{"compound": "interstitially incorporated C close to where the SiO2 film meets the 4H-SiC(1-100) substrate", "system": "in a-SiO2, 5.7 Å from interface 1, bonded to 1 O + 1 Si for q = +2 and 1 O + 2 Si for q = -2", "method": "DFT-HSE06", "remark": "one site in one model; shallow levels aren't counted; includes a wider rearrangement of the stack", "q(EF = E_VBM), 4H-SiC [e]": 2, "stable charge state at the CBM of 4H-SiC [e]": 0.00}
{"compound": "an O vacancy near the interface of Al2O3 on 4H-SiC(0001)", "system": "5.3 Å into the amorphous Al2O3 from interface 2, the C face, (000-1), of 4H-SiC against Al2O3, at a site bonded to 3 Al", "method": "DFT-HSE06", "remark": "one site in one model; shallow levels aren't counted; a lower structure may be missing", "q(EF = E_VBM), 4H-SiC [e]": 2, "stable charge state at the CBM of 4H-SiC [e]": 0.00}